{"compound": "[Ce(HPO4)(H2O)8]+ in water", "system": "tricapped trigonal prismatic, doublet, ligand bound by 1 phosphoryl O, protonated at phosphoryl O; ligand, in any protonation state: phosphate", "method": "B3LYP-D4/C-PCM with no outer waters", "bond length from Ce to the ligand's phosphoryl O [Å]": 2.423, "shortest bond distance between cerium and an aqua ligand [Å]": 2.611, "longest Ce–OH2 bond length [Å]": 2.659}